Simulation summary

GGA-PBE gives In (I4/mmm) a density of 6.945 g/cc and an average distance from each atom to its closest neighbor of 3.354 Å. Measurements on it find a density of 7.31 g/cm³ (distorted ccp).
DFT-LDA gives NiPd3 (Pm-3m) (on the lattice of Al3Ni) (remark: doubtful) an average Fermi velocity of 2.518 10⁵ m/s.
mBJ gives Ga3Al2P2As3 (Imm2) (remark: doubtful) an electron band mass of 0.16 mₑ.
GGA-PBE gives GeZn2O3 (C2) a ΔHf of -1.26 eV atom⁻¹.